DFT results

| Compound | System | Functional | Remark | ΔE_a,app (covered − clean), with gas-phase reference states [eV] |
|---|---|---|---|---|
| reaction Mo((CH3)3CN)2(N(CH3)2)2* → Mo(CH3C(CH2)(CH3)N)((CH3)3CN)(N(CH3)2)2* + H* on Mo(321) precovered with 3.0 N(CH3)2 per nm² | lateral cell area: 1.67 nm² | RPBE//rev-vdW-DF2 | it binds differently on the clean surface | 6.53 |
| adsorbed SiH(CH3)3 → adsorbed Si(CH3)3 + adsorbed H on Ru(0001) bearing 3.1 Me-amd ligands per nm² | 1.59 nm² cell, Me-amd: N,N'-dimethylacetamidinate | RPBE//rev-vdW-DF2 | the barrier may be too high, as the path starts above the reactants' lowest state; the clean surface's cell may differ in width; the clean surface's value is doubtful | 2.79 |